Relaxed structures from a DFT study of the ligand transfer F* + SiCl2(CH3)2 → Cl* + SiFCl(CH3)2, which hands Cl to a top Al atom (originally bonded to 6 F) on α-AlF3(01-12) at its sixfold site

They can include metastable forms and reference structures, such as a clean host or a free molecule. Learned potentials proposed many of the starting structures, and made any amorphous part.

A slab (Al48C2Cl2F144H6Si), relaxed in r2SCAN+rVV10 with the first 56 atoms held:
203
Lattice="13.872 0 0 0.5614 13.8607 0 0 0 27.5" pbc="T T F"
F 6.68 0.451 6
F 13.616 0.451 6.001
F 3.353 3.916 6
F 10.285 3.914 6.001
F 6.958 7.379 6.001
F 13.898 7.383 6
F 3.633 10.847 6
F 10.57 10.849 6
F 1.965 0.369 7.363
F 8.901 0.369 7.363
F 3.991 1.794 7.396
F 10.927 1.794 7.397
F 5.574 3.834 7.363
F 12.509 3.834 7.362
F 0.663 5.26 7.395
F 7.6 5.259 7.396
F 2.246 7.3 7.363
F 9.181 7.299 7.362
F 4.272 8.725 7.396
F 11.207 8.725 7.395
F 5.854 10.765 7.363
F 12.791 10.765 7.363
F 0.944 12.19 7.396
F 7.88 12.19 7.396
Al 0.153 0.141 7.579
Al 7.089 0.141 7.579
Al 3.762 3.606 7.579
Al 10.697 3.606 7.58
Al 0.434 7.072 7.579
Al 7.37 7.071 7.579
Al 4.042 10.536 7.579
Al 10.978 10.537 7.579
Al 3.605 0.18 7.966
Al 10.541 0.18 7.967
Al 0.277 3.646 7.966
Al 7.214 3.645 7.967
Al 3.886 7.111 7.966
Al 10.822 7.111 7.965
Al 0.559 10.576 7.966
Al 7.494 10.576 7.966
F 6.93 1.913 8.076
F 13.866 1.913 8.076
F 2.002 3.298 8.083
F 8.938 3.297 8.086
F 3.603 5.378 8.076
F 10.539 5.378 8.075
F 5.611 6.763 8.085
F 12.546 6.763 8.082
F 7.211 8.843 8.075
F 14.147 8.843 8.077
F 2.283 10.227 8.084
F 9.219 10.228 8.083
F 3.883 12.308 8.076
F 10.819 12.308 8.077
F 5.891 13.693 8.084
F 12.827 13.693 8.084
F 4.144 3.34 9.42
F 0.815 6.804 9.421
F 7.747 6.806 9.423
F 4.42 10.271 9.425
F 11.36 10.263 9.414
F 1.096 13.731 9.423
F 8.025 13.736 9.424
F 11.058 3.357 9.458
F 3.291 0.603 9.615
F 10.227 0.604 9.613
F 6.921 4.069 9.621
F 13.842 4.071 9.614
F 3.569 7.537 9.614
F 10.504 7.52 9.614
F 7.177 10.999 9.614
F 14.119 11 9.616
F 5.454 0.597 10.879
F 12.397 0.593 10.867
F 0.681 2.011 10.877
F 7.606 2.015 10.891
F 2.136 4.067 10.868
F 9.074 4.066 10.948
F 4.276 5.486 10.88
F 11.209 5.472 10.932
F 5.734 7.532 10.87
F 12.673 7.523 10.863
F 0.947 8.947 10.881
F 7.881 8.949 10.882
F 2.41 10.994 10.883
F 9.343 10.992 10.866
F 4.555 12.413 10.885
F 11.495 12.405 10.865
Al 0.273 0.277 11.139
Al 7.209 0.277 11.142
Al 3.884 3.744 11.136
Al 0.551 7.205 11.135
Al 7.485 7.208 11.137
Al 4.162 10.674 11.141
Al 11.096 10.669 11.125
Al 10.826 3.732 11.217
Al 10.683 0.273 11.343
Al 0.424 3.741 11.345
Al 4.022 7.214 11.349
Al 10.958 7.206 11.345
Al 3.741 0.282 11.351
Al 7.355 3.746 11.362
Al 0.695 10.676 11.351
Al 7.632 10.677 11.35
F 3.494 2.046 11.613
F 10.432 2.022 11.628
F 5.598 3.422 11.605
F 12.558 3.4 11.613
F 7.094 5.513 11.617
F 14.045 5.506 11.614
F 2.269 6.89 11.613
F 9.201 6.893 11.614
F 3.774 8.977 11.616
F 10.709 8.972 11.596
F 12.813 10.35 11.609
F 5.879 10.353 11.615
F 7.381 12.438 11.615
F 14.319 12.438 11.616
F 2.55 13.816 11.615
F 9.488 13.804 11.603
F 6.885 0.733 12.877
F 13.832 0.741 12.881
F 3.586 4.212 12.874
F 7.162 7.68 12.869
F 14.111 7.678 12.87
F 3.859 11.139 12.881
F 10.782 11.127 12.855
F 10.578 4.132 12.975
F 4.118 0.009 13.074
F 0.85 3.463 13.055
F 7.706 3.471 13.084
F 4.412 6.947 13.07
F 11.367 6.964 13.054
F 1.084 10.406 13.073
F 8.022 10.413 13.074
F 11.662 13.842 13.051
F 9.057 0.646 14.288
F 2.103 0.627 14.447
F 4.26 2.142 14.4
F 11.21 2.095 14.434
F 12.712 4.122 14.357
F 0.956 5.619 14.395
F 7.865 5.621 14.421
F 2.398 7.579 14.418
F 9.323 7.597 14.378
F 4.545 9.081 14.428
F 11.495 9.072 14.376
F 6.011 11.036 14.432
F 12.941 11.023 14.424
F 1.194 12.543 14.421
F 8.17 12.542 14.446
Al 0.354 0.421 14.535
Al 7.321 0.42 14.524
Al 3.984 3.88 14.523
F 5.726 4.092 14.462
Al 0.654 7.35 14.515
Al 7.585 7.354 14.511
Al 4.266 10.819 14.53
Al 11.198 10.798 14.497
Al 10.981 3.855 14.712
Al 3.882 0.402 14.914
Al 10.788 0.386 14.878
Al 0.562 3.869 14.877
Al 7.502 3.863 14.918
Al 4.159 7.331 14.912
Al 11.09 7.342 14.867
Al 0.832 10.794 14.915
Al 7.777 10.793 14.922
F 5.685 0.094 15.086
F 12.596 0.095 15.127
F 0.235 2.071 15.129
F 2.359 3.554 15.094
F 9.268 3.559 15.08
F 3.851 5.53 15.121
F 10.763 5.589 15.074
F 5.959 7.029 15.097
F 12.901 7.027 15.103
F 0.528 8.993 15.13
F 7.457 8.993 15.132
F 2.634 10.499 15.098
F 9.579 10.469 15.092
F 11.059 12.447 15.059
F 4.14 12.462 15.14
F 7.198 2.053 15.154
F 3.61 0.832 16.497
F 11.417 3.636 16.514
F 0.309 4.298 16.472
F 7.228 4.291 16.509
F 3.868 7.732 16.5
F 10.787 7.787 16.452
F 0.543 11.202 16.501
F 7.493 11.189 16.51
Cl 10.205 0.728 16.923
H 11.557 6.376 17.93
H 13.18 5.645 18.035
H 9.03 4.33 18.108
Si 11.445 3.943 18.194
C 12.162 5.609 18.417
H 9.384 2.705 18.702
C 9.707 3.744 18.735
Cl 12.675 2.496 18.907
H 12.185 5.827 19.488
H 9.613 4.105 19.762
